First-principles data

Formula	Case	Method	Remark	Nearest-neighbour distance dNN of Au (neighbour: O), charge +1 [Å]	off-center distance of the Au dopant, charge state +1 [Å]	Nearest-neighbour distance dNN of Au (neighbour: O), charge -1 [Å]	off-center distance of the Au dopant, charge state -1 [Å]
tetragonal barium titanate	gold incorporated on the barium sublattice (Au_Ba)	HSE06 hybrid DFT	the perfect host is probably unstable at 0 K	1.98	1.48	2.59	0.28